Calculated properties

Crystal, Space group, System, Functional, Remark, Result
monoclinic HfO2, P21/c, "S_O-Sc_Hf pair, q = -1, 3-fold coordinated O site, host O–Hf bond lengths 2.04–2.14 Å", r²SCAN, "such values missed their lab check, which had only other elements; the frozen core may make Hf's shifts 10 to 20% too large", "Hf 4f ΔBE (initial state, defective minus perfect crystal, 2-atom average at 3.0 Å from the defect center) -0.17 eV; Hf 4f binding energy shift relative to defect-free bulk in the initial-state approximation (single atom 3.3 Å from the defect centre) -0.27 eV; Hf 4f binding energy shift relative to defect-free bulk in the initial-state approximation (single atom 3.9 Å from the defect centre) -0.29 eV"
Hf1 O4 Si1, I41/amd, "F_O-V_O pair, net charge +3 e", r²SCAN, "such values missed their lab check, which had only other elements; the frozen core may make Hf's shifts 10 to 20% too large", Hf 4f binding energy shift relative to defect-free bulk in the initial-state approximation (single atom 3.0 Å from the defect centre) 0.82 eV; Hf 4f binding energy shift relative to defect-free bulk in the initial-state approximation (single atom 3.1 Å from the defect centre) 0.97 eV; Hf 4f binding energy shift relative to defect-free bulk in the initial-state approximation (single atom 3.6 Å from the defect centre) 0.64 eV; Hf 4f binding energy shift relative to defect-free bulk in the initial-state approximation (single atom 3.8 Å from the defect centre) 0.98 eV; Hf 4f binding energy shift relative to defect-free bulk in the initial-state approximation (single atom 4.8 Å from the defect centre) 1.20 eV